| compound | symmetry | theory | occupation n_5d per Yb atom | occupied Yb 5d band centre relative to the VBM [eV] | occupation n_4f per Yb atom | occupied Yb 4f band centre relative to the VBM [eV] | occupation n_2p per C atom | occupied C 2p band centre relative to the VBM [eV] |
|---|---|---|---|---|---|---|---|---|
| YbCN2 | Pnma | r2SCAN | 1.0 | -7.26 | 13.8 | -0.20 | 1.9 | -8.37 |